1. Pd20Ag3Au (space group I4/mmm): r²SCAN density 11.98 g cm⁻³, mean nearest-neighbour distance 2.762 angstrom, cell parameter a 5.546 angstrom, c 23.87 angstrom, average distance from Au to its 12 nearest neighbors 2.823 angstrom, average distance from Ag to its 12 nearest neighbors 2.824 angstrom
2. HfZr3Se12 (space group Cm): HSE06+D3 density 6.029 g cm⁻³, mean nearest-neighbour distance 2.523 angstrom, cell parameter a 10.79 angstrom, cell length b 7.474 angstrom, c 10.44 angstrom, lattice angle β of the conventional cell 113.6 deg
3. ordered Ba0.5Ca0.5Rh3Ge2 (space group P6/mmm): r²SCAN density 8.485 g cm⁻³, mean nearest-neighbour distance 2.618 angstrom, cell parameter a 5.761 angstrom, c 7.391 angstrom, average distance from Ba to its 20 nearest neighbors 3.428 angstrom, average distance from Ca to its 20 nearest neighbors 3.413 angstrom
4. Cu3AgZn2Zr2Se8 (space group C2): PBEsol density 5.636 g cm⁻³, mean nearest-neighbour distance 2.427 angstrom, cell parameter a 8.182 angstrom, cell length b 11.09 angstrom, c 8.085 angstrom, lattice angle β of the conventional cell 92.88 deg
5. stannite-type CuZn2InS4: PBEsol density 4.539 g cm⁻³, mean nearest-neighbour distance 2.317 angstrom, cell parameter a 5.422 angstrom, c 10.88 angstrom, average distance from Zn to its 4 nearest neighbors 2.331 angstrom
6. zinc tantalate (space group C2): PBEsol density 7.791 g cm⁻³, mean nearest-neighbour distance 1.885 angstrom, cell parameter a 9.938 angstrom, cell length b 3.849 angstrom, c 6.293 angstrom, lattice angle β of the conventional cell 112.1 deg
7. W2Co3Cu2Ni (space group C2): r²SCAN density 12.71 g cm⁻³, mean nearest-neighbour distance 2.354 angstrom, cell parameter a 6.127 angstrom, cell length b 6.812 angstrom, c 4.597 angstrom, lattice angle β of the conventional cell 96.14 deg
8. ordered Hf0.75Zr0.25O2 (space group P-42m): HSE06 density 9.523 g cm⁻³, mean nearest-neighbour distance 2.070 angstrom, cell parameter a 5.098 angstrom, c 5.064 angstrom, average distance from Zr to its 4 nearest neighbors 2.055 angstrom, average distance from Hf to its 4 nearest neighbors 2.139 angstrom
9. Ca2LaInSe3S (space group Pm): r²SCAN density 4.494 g cm⁻³, mean nearest-neighbour distance 2.952 angstrom, cell parameter a 7.331 angstrom, cell length b 4.272 angstrom, c 7.505 angstrom, lattice angle β of the conventional cell 108.6 deg
10. Cu4ZrSnS6 (space group Cm): r²SCAN density 4.557 g cm⁻³, mean nearest-neighbour distance 2.317 angstrom, cell parameter a 6.671 angstrom, cell length b 11.34 angstrom, c 6.638 angstrom, lattice angle β of the conventional cell 107.7 deg
11. Ag2CuAlSn (space group Fmm2): rVV10 density 7.371 g cm⁻³, mean nearest-neighbour distance 2.787 angstrom, cell parameter a 4.165 angstrom, cell length b 12.65 angstrom, c 21.80 angstrom, average distance from Sn to its 8 nearest neighbors 3.136 angstrom
12. Ba4Pt4Ga6SnPb (space group P1): r²SCAN density 8.648 g cm⁻³, mean nearest-neighbour distance 2.804 angstrom, cell parameter a 6.583 angstrom, cell length b 8.579 angstrom, c 8.605 angstrom, average distance from Sn to its 6 nearest neighbors 2.867 angstrom
13. TiMoSe2Te2 (space group C2/m): r2SCAN+D3(BJ) density 6.492 g cm⁻³, mean nearest-neighbour distance 2.597 angstrom, cell parameter a 27.41 angstrom, cell length b 3.484 angstrom, c 6.122 angstrom, lattice angle β of the conventional cell 102.9 deg
14. Y6Ir3Co2NiZn3 (space group Imm2): r²SCAN density 8.575 g cm⁻³, mean nearest-neighbour distance 2.624 angstrom, cell parameter a 8.259 angstrom, cell length b 12.44 angstrom, c 5.588 angstrom, average distance from Co to its 10 nearest neighbors 2.824 angstrom
15. Hf3Co2PtGe3 (space group Amm2): r²SCAN density 12.74 g cm⁻³, mean nearest-neighbour distance 2.523 angstrom, cell parameter a 3.900 angstrom, cell length b 10.94 angstrom, c 6.515 angstrom, average distance from Pt to its 12 nearest neighbors 2.820 angstrom
16. Hf6CrPb2 (space group P-62m): r²SCAN density 13.22 g cm⁻³, mean nearest-neighbour distance 2.825 angstrom, cell parameter a 8.015 angstrom, c 3.472 angstrom, average distance from Pb to its 9 nearest neighbors 3.088 angstrom
17. ordered TaVSi2As0.5P1.5 (space group I4mm): r²SCAN density 7.135 g cm⁻³, mean nearest-neighbour distance 2.506 angstrom, cell parameter a 4.793 angstrom, c 15.07 angstrom, average distance from As to its 9 nearest neighbors 2.732 angstrom, average distance from P to its 9 nearest neighbors 2.728 angstrom
18. CuAg3Hg2Si2Se4Te4 (space group C2): r²SCAN density 6.252 g cm⁻³, mean nearest-neighbour distance 2.495 angstrom, cell parameter a 8.795 angstrom, cell length b 11.46 angstrom, c 8.810 angstrom, lattice angle β of the conventional cell 91.23 deg
19. ordered Al2Te2.5S0.5 (space group Cm): HSE06 density 3.923 g cm⁻³, mean nearest-neighbour distance 2.487 angstrom, cell parameter a 13.24 angstrom, cell length b 7.596 angstrom, c 7.575 angstrom, lattice angle β of the conventional cell 120.1 deg
20. Mo2Pd10CuAg3 (space group Amm2): r²SCAN density 11.27 g cm⁻³, mean nearest-neighbour distance 2.727 angstrom, cell parameter a 5.575 angstrom, cell length b 5.578 angstrom, c 15.57 angstrom, average distance from Ag to its 12 nearest neighbors 2.818 angstrom
21. EuFe2Si2 (space group I4/mmm): PBEsol (remark: doubtful) density 7.057 g cm⁻³, mean nearest-neighbour distance 2.420 angstrom, average distance from Eu to its 16 nearest neighbors 3.105 angstrom
22. CrMoC (space group Ima2): r²SCAN density 8.507 g cm⁻³, mean nearest-neighbour distance 2.205 angstrom, cell parameter a 4.841 angstrom, cell length b 5.068 angstrom, c 5.090 angstrom, average distance from Cr to its 4 nearest neighbors 2.219 angstrom
23. Sr3Pd6Sn3As2P (space group Fmm2): r²SCAN density 7.421 g cm⁻³, mean nearest-neighbour distance 2.688 angstrom, cell parameter a 6.400 angstrom, cell length b 19.24 angstrom, c 10.45 angstrom, average distance from P to its 5 nearest neighbors 2.468 angstrom
24. Ga6NSbP2As2 (space group Pm): r²SCAN density 5.120 g cm⁻³, mean nearest-neighbour distance 2.266 angstrom, cell parameter a 6.766 angstrom, cell length b 3.874 angstrom, c 9.476 angstrom, lattice angle β of the conventional cell 90.06 deg